First-principles data

| crystal | symmetry | case | functional | remark | result |
|---|---|---|---|---|---|
| K₂TlPO₄ | Imm2 | +0.75% biaxial strain in the (001) plane | DFT-PBEsol | doubtful | hole effective mass (harmonic mean over directions) 1.344 m₀ |
| C28H24N2O4Te4 | P-1 | - | rVV10 | - | enthalpy of formation -0.1 eV atom⁻¹ |
| anti-CdCl2-type Cs₂O | - | +1.5% biaxial strain in the (0001) plane | DFT-PBEsol | - | wavenumber of the lowest-lying optical phonon at the Brillouin zone centre (negative if imaginary) 51.51 cm^-1; mean electronic dielectric constant ε∞ 4.590; n∞ (orientational average) 2.142 |
| Ca2OPo | P4/nmm | - | mBJ | - | calculated min. direct gap 2.422 eV |
| Co5Al | P4/mmm | - | LDA (VWN) | - | magnetic moment per atom 1.2 μB/atom |
| CsCuSe | P6₃/mmc | on the lattice of TlCuSe | PET-OMAD-S (machine-learned potential) | - | stiffness matrix element C44 38.92 GPa; VRH Poisson's ratio 0.285; polycrystalline longitudinal sound velocity 4.416 km s⁻¹; transverse sound velocity vt of the polycrystalline aggregate 2.421 km s⁻¹; Debye temperature from elastic constants 283.4 K |
| cubic NaTaO₃ | Pm-3m | - | mBJ+SOC | - | effective mass of electrons 0.52 m₀ |
| MoRu₄Al₃ | Cmmm | Cmmm order with 42% unlike pairs | DFT (LDA) | doubtful: it includes the strain energy of another functional's geometry | enthalpy of formation -0.5 eV atom⁻¹ |